{"compound": "rock-salt MgO with 2 Sc for Mg and 2 N for O in 16 formula units", "system": "lowest arrangement found, stress-free, space group Fmmm, pseudocubic axes a ≤ b ≤ c", "method": "PBEsol on r²SCAN+rVV10 geometries", "remark": "this method missed its lab check", "ε_∞,aa": 3.57, "ε_∞ (E ∥ b)": 3.76, "optical permittivity ε_∞ along c": 3.76}
{"compound": "coherent, periodic multilayer of rock-salt-type MgO and BeO with layers parallel to (001)", "system": "2 and 1 cation planes in turn, stress-free, space group Cm, pseudocubic axes a ≤ b", "method": "DFT (PBEsol)", "remark": "the same calculation in PBEsol on the r2SCAN+rVV10 structure missed its lab check; the rock-salt cell is probably only metastable; functionals give different forms of the rock-salt cell", "ε_∞,aa": 3.16, "ε_∞ (E ∥ b)": 3.16, "optical permittivity ε_∞ along c": 3.20}
{"compound": "(In + F)-doped rutile TiO2 (16-f.u. cell, 1 Ti replaced with In, 1 O replaced with F)", "system": "lowest-energy configuration found, relaxed to zero stress, space group Cm, parent rutile axes with a ≤ b", "method": "DFT-LDA", "remark": "the same calculation in PBEsol on the r2SCAN+rVV10 structure missed its lab check", "ε_∞,aa": 6.97, "ε_∞ (E ∥ b)": 6.97, "optical permittivity ε_∞ along c": 8.26}
{"compound": "perovskite cell of 8 BaTiO3 units with 1 of its titanium atoms replaced by cerium", "system": "space group R3m, zero stress, pseudocubic axes with a ≤ b ≤ c", "method": "DFT (PBEsol)", "remark": "the same calculation in PBEsol on the r2SCAN+rVV10 structure missed its lab check", "ε_∞,aa": 5.61, "ε_∞ (E ∥ b)": 5.61, "optical permittivity ε_∞ along c": 5.61}
{"compound": "BaTiO3 (perovskite, 8 f.u. cell, 1 La in place of Ba, 1 Al in place of Ti)", "system": "one quasirandom cell at its zero-stress lattice parameters, R3m space group, pseudocubic axes ordered a ≤ b ≤ c", "method": "DFT-LDA", "remark": "the same calculation in PBEsol on the r2SCAN+rVV10 structure missed its lab check", "ε_∞,aa": 6.22, "ε_∞ (E ∥ b)": 6.22, "optical permittivity ε_∞ along c": 6.22}
{"compound": "perovskite (SrZrO3)_8 cell with 1 O missing and Zn occupying 1 of the Zr positions", "system": "stress-free P1 cell, most stable ordering found, pseudocubic frame with a ≤ b ≤ c", "method": "DFT-LDA", "remark": "the same calculation in PBEsol on the r2SCAN+rVV10 structure missed its lab check", "ε_∞,aa": 4.54, "ε_∞ (E ∥ b)": 4.59, "optical permittivity ε_∞ along c": 4.60}
{"compound": "KNbO3 in its perovskite form", "system": "(110) epilayer, +2% equibiaxial strain, Cm symmetry, pseudocubic axes chosen so that a ≤ b", "method": "DFT-LDA", "remark": "the same calculation in PBEsol on the r2SCAN+rVV10 structure missed its lab check; functionals give different space groups; one mode may be slightly unstable", "ε_∞,aa": 5.80, "ε_∞ (E ∥ b)": 5.80, "optical permittivity ε_∞ along c": 5.24}
{"compound": "rutile TiO2 with 1 Ti replaced by La and 1 by Sb in a supercell of 16 formula units", "system": "most stable ordering identified (P1), optimized at zero stress, undistorted rutile axes labeled so that a ≤ b", "method": "DFT-LDA", "remark": "the same calculation in PBEsol on the r2SCAN+rVV10 structure missed its lab check; the rutile cell is partly reconstructed; the rutile cell can't hold a distortion that may lower it", "ε_∞,aa": 6.79, "ε_∞ (E ∥ b)": 6.82, "optical permittivity ε_∞ along c": 7.86}